formula	system	functional	remark	net growth per cycle (GPC) of Sc at 100 °C [atoms/nm²]	net growth per cycle (GPC) of Sc at 200 °C [atoms/nm²]	net growth per cycle (GPC) of Sc at 300 °C [atoms/nm²]	net growth per cycle (GPC) of Sc at 400 °C [atoms/nm²]
thermal ALD of ScSi on Sc/Si-terminated ScSi(010) (axes c < a < b) from Sc(acac)3, then SiH3Cl	doses: 10 Pa for 2 s then 100 Pa for 10 s, with 5 s purges, acac: acetylacetonate	a mean-field microkinetic model on r²SCAN+rVV10//rev-vdW-DF2 (worse than guessing on published processes)	this model missed its lab check; the model has no silicide that is richer in Si; the precursor already loosens a ligand as it lands; the model has no sink for the precursor's carbon, so any that stays limits growth; no growth of ScSi, with solid SiC favoured; that may be false, as this functional puts deposition too far uphill	0.00	0.00	0.00	0.00